{"compound": "α-cristobalite SiO2(101) with 4.9 single silanols per nm²", "system": "reaction O-Mn(C5H5)* + N2H4 → O-Mn(NHNH2)* + CpH (co-reactant's ligand exchange; following O-H* + MnCp2 → O-Mn(C5H5)* + CpH; the grafted Mn is bonded to one O and one OH of the surface), 1.63 nm² cell", "method": "transition-state theory on ωB97M-V//r²SCAN+rVV10", "remark": "r2SCAN+rVV10 missed its lab check on barriers; the products lie above the transition state; the reference surface isn't in its lowest form", "common logarithm of the rate constant in s⁻¹ for the adsorbed reactant to cross the barrier at 400 °C": 3.2}